crystal; system; functional; remark; result
the reaction CH3CH(CH3)N* → CH3C(CH3)N* + H* on Al-terminated θ-CuAl2(001); -; rev-vdW-DF2; not checked against measurements; reaction energy at infinite separation of the adsorbed species 0.84 eV
bare Co(0001); reaction HfCp(OMe)3 → Hf(OMe)3* + C5H5* (HfCp(OMe)3 = (cyclopentadienyl)trimethoxohafnium), 0.84 nm² cell; optB88-vdW//r2SCAN+rVV10; not checked against measurements; ΔE_rxn (separated reactants → adsorbed products, surface annealed) -2.51 eV